## Ge, aluminum substitutional complexed with a lithium interstitial (Al_Ge–Li_i), C_3v configuration in the 0 charge state, lattice constants fixed at measured values
hybrid DFT (HSE06) results
Li–Al bond length at the defect (64-site supercell, single k-point): 2.519 Å
average distance between the defect Al and its 4 neighbouring Ge atoms in a supercell of 64 lattice sites sampled at a single k-point: 2.466 Å